First-principles data

Formula  Symmetry  Functional  Density of states at the Fermi level [per eV per atom]
Fe2Cu2Al3  Cmmm  r²SCAN  0.27
Y4MgPdZn2  R-3m  r²SCAN  0.63
intermetallic MoGa$_5$  #182  r²SCAN  0.14
intermetallic La$_2$Ru  #136  r²SCAN  0.39
Ca$_2$AgNiN$_2$ (calcium silver nickel nitride)  #47  r²SCAN  0.21
Y$_4$AsTe$_2$Se  #10  r2SCAN+rVV10  0.37
SmCoSb$_2$ (samarium cobalt antimonide)  #129  r²SCAN  0.39
Ca$_4$Bi$_2$N (calcium bismuth nitride)  #139  r2SCAN+rVV10  0.41
YPdZn  Cmcm  r²SCAN  0.50
intermetallic Sc$_3$MnGa$_5$  #38  r²SCAN  0.57
intermetallic Hf$_3$TiZn$_8$  #156  r²SCAN  0.34
intermetallic Mg$_5$PtAu$_6$  #71  r²SCAN  0.26
RaNbO3  Pm-3m  r²SCAN  0.26
MgRhIrGe  F-43m  r²SCAN  0.38
Sr$_2$Cu$_4$AlSi$_3$ (strontium copper aluminum silicide)  #115  r²SCAN  0.39
intermetallic Ca$_2$Mg$_{12}$Al$_7$  #147  r²SCAN  0.36
V2RuRh3  P2/m  r²SCAN  0.78
La4Ni2Hg3  P2/m  r²SCAN  0.68
MnFeZn2  Cmmm  r²SCAN  0.54
intermetallic ScRuAl  #62  r²SCAN  0.58
Ca$_2$RuGe$_2$ (calcium ruthenium germanide)  #12  r²SCAN  0.54
SrMnFeAs$_2$ (strontium manganese iron arsenide)  #119  r²SCAN  0.080
Li6Ir2Ga  R-3m  r²SCAN  0.33
SrCoC (strontium cobalt carbide)  #14  r²SCAN  0.13